First-principles data

At the r2SCAN meta-GGA level, Sr2Zn5Si (Cmcm) shows a saturation magnetization of 0.025 T and a Fermi-level spin polarization of -1 %.
According to r2SCAN meta-GGA, La5Sc4 (I4/mmm) has a saturation magnetization of 0.12 T and a Fermi-level spin polarization of 6 %.
At the r2SCAN meta-GGA level, Fe3Ni12Zn (P4/mmm) shows a saturation magnetization of 1.14 T and a Fermi-level spin polarization of -40 %.
At the r2SCAN+U level, Fe2(PO4)3 (R-3c) shows a saturation magnetization of 0.62 T and a Fermi-level spin polarization of -100 %.
According to r2SCAN+rVV10, K2PuCl6 (P-1) has a saturation magnetization of 0.18 T.
At the r2SCAN meta-GGA level, V4CH3 (R-3m) shows a saturation magnetization of 0.19 T and a Fermi-level spin polarization of -20 %.
At the r2SCAN meta-GGA level, FeCo3 (P4/mmm) shows a saturation magnetization of 2.23 T and a Fermi-level spin polarization of -58 %.
According to r2SCAN meta-GGA, Y2IrSi2 (C2/m) has a saturation magnetization of 0.071 T and a Fermi-level spin polarization of 22 %.
At the r2SCAN meta-GGA level, MgCrNi6 (P4/mmm) shows a saturation magnetization of 0.066 T and a Fermi-level spin polarization of 90 %.
According to r2SCAN meta-GGA, Zr6Co5Cu (Immm) has a saturation magnetization of 0.25 T and a Fermi-level spin polarization of 49 %.
According to r2SCAN+rVV10, plutonium triiodide (Cmcm) has a saturation magnetization of 0.39 T.
At the r2SCAN meta-GGA level, Ni2CoGe (I4/mmm) shows a saturation magnetization of 0.53 T and a Fermi-level spin polarization of -69 %.
At the r2SCAN+rVV10 level, BaAgAmS3 (C2/m) shows a saturation magnetization of 0.47 T and a Fermi-level spin polarization of 100 %.
According to r2SCAN meta-GGA, Ba2CaCuGa2F14 (C2/c) has a saturation magnetization of 0.043 T.
According to r2SCAN meta-GGA, Hf6FeSn2 (P-62m) has a saturation magnetization of 0.055 T and a Fermi-level spin polarization of -11 %.
According to r2SCAN meta-GGA, BaMgAl (C2/m) has a saturation magnetization of 0.042 T and a Fermi-level spin polarization of -3 %.